DFT results

Ir₃Co/a-Al₂O₃ interface | r2SCAN with HSE06 band edges (remark: a learned potential made the glass; doubtful) | hole barrier: 3.35 eV
bilayer FeTe | r2SCAN+rVV10 | normal stiffness: 39.7 GPa/nm | shear stiffness: 27.6 GPa/nm | gap between the layers' outermost nuclei: 3.18 Å
Mo0.5W0.5Se2 on PbI2 | r2SCAN+rVV10 | binding energy: 11.9 meV/Å² | spacing: 3.63 Å | interface dipole: 0.0564 eV
Pnma Ca₂Ge(011) on an I4̄2m Cu₂HgGeS₄(110) substrate | r2SCAN+rVV10 with HSE06 band edges | valence offset (film less substrate): 0.746 eV | conduction offset (film less substrate): 0.358 eV
I4/mcm Ta2B(001) on Fm-3m SrO(100) | r2SCAN+rVV10 | shortest distance across: 2.14 Å | interface dipole: 4.57 eV
PdSe₂/MoTe₂ bilayer | r2SCAN+rVV10 | binding energy: 16.2 meV/Å² | spacing: 3.50 Å | interface dipole: 0.112 eV
InOBr/MoO₃ bilayer | r2SCAN+rVV10 | binding energy: 7.23 meV/Å² | spacing: 3.02 Å | interface dipole: -0.0101 eV
I4̄ InPS₄(100) on top of F4̄3m InAs(100) | r2SCAN+rVV10 | shortest distance across: 2.24 Å | interface dipole: -0.152 eV
interface of AlGaN (Al content 6.25%) with InAlN (In content 12.5%), pseudomorphic on AlN(0001) | HSE06 with spin–orbit coupling | electron barrier from the first layer into the second: 0.521 eV | calculated first layer's gap: 3.45 eV | calculated second layer's gap: 4.46 eV
WSTe/Mo₀.₅W₀.₅S₂ bilayer | r2SCAN+rVV10 | binding energy: 18.2 meV/Å² | spacing: 3.70 Å | interface dipole: -0.112 eV
Pnma GeSe(100) on top of F4̄3m ScPdSb(110) | r2SCAN+rVV10 | work of separation: 0.899 J/m² | shortest distance across: 2.49 Å | interface dipole: -0.107 eV
P3₁21 Te(101̄0) on top of Fm3̄m Tl₂PtCl₆(111) | r2SCAN+rVV10 | work of separation: 0.269 J/m² | shortest distance across: 3.31 Å | interface dipole: -0.445 eV
interface of In₀.₁₈₇₅Al₀.₁₂₅Ga₀.₆₈₇₅As₀.₄₃₇₅P₀.₅₆₂₅ with In₀.₄₃₇₅Ga₀.₅₆₂₅As₀.₈₁₂₅P₀.₁₈₇₅, pseudomorphic on GaAs(001) | HSE06 with spin–orbit coupling | electron barrier from the first layer into the second: -0.487 eV | hole barrier from the first layer into the second: -0.350 eV | calculated first layer's gap: 1.82 eV | calculated second layer's gap: 0.985 eV
GeI₂/SnSe₂ bilayer | HSE06 with r2SCAN's spin-orbit shift | calculated lower sheet's gap: 1.45 eV | calculated upper sheet's gap: 2.66 eV
P63/mmc Ti(0001) on P42/nmc HfO2(001) | r2SCAN+rVV10 (remark: this method failed a lab check: work of separation) | work of separation: 3.23 J/m²
F4̄3m CuBr(110) on top of I4̄2d CuInSe₂(110) | r2SCAN+rVV10 | work of separation: 0.663 J/m² | shortest distance across: 2.32 Å | interface dipole: 0.00440 eV